First-principles data

At the DFT-r2SCAN level, tetragonal EuHNiP (P4/nmm, tetragonal) shows a nearest-neighbour Ni–P distance of 2.25 Å and a nearest-neighbour Eu–H distance of 2.36 Å.
At the r2SCAN shifted to the HSE06 gap level, corundum-type In₂O₃ shows a computed absorption onset energy minus bandgap of 0.38 eV, a photon energy at which the direct absorption coefficient reaches 10 μm⁻¹ of 3.83 eV, a coefficient of direct absorption for 589 nm light of 0.00 per μm and a photovoltaic efficiency limit of a 0.5 μm film from direct optical transitions of 3.8 %.
According to DFT-r2SCAN, tetragonal CuF₆Fr₂ (I4/mmm, tetragonal) has a VB1–VB2 splitting in the spin channel of the VBM of 0.74 eV and an energy offset to the valence-band maximum of the other spin channel of 0.65 eV.
According to DFT-r2SCAN, orthorhombic Ag₄Ba₃In₄ (Immm, orthorhombic) has a volume-normalised absorption cross-section of a small spherical particle in water over 400–700 nm of 39 μm²/μm³ and a volume-normalised absorption cross-section of a small spherical particle in water over 700–1350 nm of 5.3 μm²/μm³.